{"formula": "Zr2TiSe6", "sg": "C2/m", "case": "lanthanum replacing zirconium, sublattice concentration 1/6", "xc": "vdW-DF-cx", "remark": "doubtful: it includes the strain energy of another functional's geometry", "substitution energy [eV]": 0.4}
{"formula": "Hf3ZrS8", "sg": "P-3m1", "case": "Ta substituting for Hf (site 1 of 2), 1 in 9", "xc": "LDA", "remark": "doubtful: it includes the strain energy of another functional's geometry", "substitution energy [eV]": 2.0}
{"formula": "Co3NiSi8", "sg": "Pm-3m", "case": "arsenic replacing silicon, sublattice concentration 1/16", "xc": "rSCAN", "remark": "doubtful: it includes the strain energy of another functional's geometry", "substitution energy [eV]": 0.8}
{"formula": "β-Si3N4", "sg": "P63/m", "case": "carbon replacing nitrogen (site 2 of 2), sublattice concentration 1/16", "xc": "SevenNet-l3i5+D3(BJ) (machine-learned potential)", "substitution energy [eV]": 3.8}
{"formula": "InGaSc2N4", "sg": "P3m1", "case": "Sn substituting for Ga, 1 in 4", "xc": "PET-OMAD-S (machine-learned potential)", "substitution energy [eV]": 0.8}
{"formula": "CuAl", "sg": "P-6m2", "case": "lead replacing copper, sublattice concentration 1/18", "xc": "r2SCAN", "remark": "doubtful", "substitution energy [eV]": 3.3}
{"formula": "PdCoIr2Si8", "sg": "Cmmm", "case": "platinum replacing iridium, sublattice concentration 1/4", "xc": "PET-OMat-S (machine-learned potential)", "substitution energy [eV]": 0.1}
{"formula": "ordered In0.25Ga0.75Te0.25Se0.75", "sg": "P3m1", "case": "antimony replacing selenium (site 2 of 3), sublattice concentration 1/12", "xc": "MACE-MPA-0+D3(BJ) (machine-learned potential)", "substitution energy [eV]": 1.5}